We ran HSE06 ΔSCF on r²SCAN+rVV10 geometries on an O atom (in ClMoO2; bonded to Mo; accepting an H bond from O; one of 2 alike) of the adsorbed product of the step O-H* + MoO2Cl2 → O-MoO2Cl* + HCl on amorphous InGaZnO₄ with 6.9 OH groups/nm² (coverage 0.86 per nm²) (remark: not checked against measurements; one small patch, and a learned potential made the glass; the surface is metastable, as it has a lower form; the product may have lower forms; less sure, as electrons probably drifted into a level that the hole pulls down) and found that its EB(O 1s) − EB(O 1s, O bonded to Mo in MoO₂Cl₂ gas) is -2.40 eV.
We ran HSE06 ΔSCF on r²SCAN geometries on an O atom (neighbours Ga at 1.87 Å (which has 5 O), In at 2.06 Å (6 O), In at 2.10 Å (5 O)) in a-InGaZnO (In:Ga:Zn = 2:1:1) (defect-free, quenched sample 3) (remark: not checked against measurements; a learned potential made the glass) and found that its O 1s chemical shift in binding energy, referenced to the average of all O sites in the defect-free film is -0.09 eV.
When an O atom (neighbours Ga at 1.86 Å (which has 4 O), Ga at 1.91 Å (4 O), Ga at 2.03 Å (5 O); 3.89 Å from the defect) at interstitial H (charge -1; as H on metal; nearest metals Ga at 1.6 Å, Ga at 1.9 Å, Ga at 2.8 Å, Ga at 2.9 Å and Ga at 2.9 Å) in amorphous Ga2O3 is calculated with r²SCAN ΔSCF (remark: not checked against measurements; a learned potential made the glass; usually not the lowest form at this charge; without the cell's charged background, about 0.2 eV higher per unit of positive charge), the O 1s chemical shift in binding energy, referenced to the average of all O sites in the defect-free film is -0.25 eV.
When an O atom (in C2H3O2; bonded to C, and to Mg of the surface; accepting an H bond from O; one of 2 alike) of reacted acetic acid (split into C2H3O2 (on Mg) and H (on O)) on pristine MgO(100) (coverage 0.71 per nm²) is calculated with r²SCAN ΔSCF on r²SCAN+rVV10 geometries (remark: not checked against measurements; other products may be lower), the EB(O 1s) − EB(O 1s, O bonded to C in AcOH gas) is -2.14 eV, the ΔBE_initial(O 1s) vs. O bonded to C in AcOH(g) is -0.82 eV and the screening contribution to the O 1s binding energy shift with respect to O bound to C in gaseous AcOH is -1.32 eV.